Calculated properties

crystal & system & functional & remark & result \\
\hline
tetragonal polymorph of HfO2 (P42/nmc) with cerium replacing 6.25% of the host cations & coherent with the (111) plane of the polar phase at -3% biaxial strain, in its own most stable orientation, one SQS supercell (Hf30Ce2O64) & r²SCAN+rVV10 & the tetragonal cell is distorted, and is tetragonal only on average & average effective coordination number of Ce 6.9; mean bond distance of Ce to its bonded neighbours 2.279 Å; average effective coordination number of Hf 6.4; mean bond distance of Hf to its bonded neighbours 2.124 Å; average effective coordination number of O 3.3; mean bond distance of O to its bonded neighbours 2.133 Å \\
m-phase ZrO2 (P21/c) with a cerium content of 6.25% of all cations & coherent with the (001) plane of the polar phase at -1% biaxial strain, in its own most stable orientation, one SQS supercell (Zr30Ce2O64) & r²SCAN+rVV10 & - & average effective coordination number of Ce 6.6; mean bond distance of Ce to its bonded neighbours 2.242 Å; average effective coordination number of Zr 6.7; mean bond distance of Zr to its bonded neighbours 2.135 Å; average effective coordination number of O 3.4; mean bond distance of O to its bonded neighbours 2.140 Å \\
tetragonal polymorph of Hf0.5Zr0.5O2 (P42/nmc) with cerium replacing 6.25% of the host cations & coherent with the (001) plane of the polar phase at -3% biaxial strain, in its own most stable orientation, one SQS supercell (Hf15Zr15Ce2O64) & r²SCAN+rVV10 & - & average effective coordination number of Ce 7.5; mean bond distance of Ce to its bonded neighbours 2.272 Å; average effective coordination number of Hf 6.4; mean bond distance of Hf to its bonded neighbours 2.122 Å; average effective coordination number of Zr 6.7; mean bond distance of Zr to its bonded neighbours 2.142 Å \\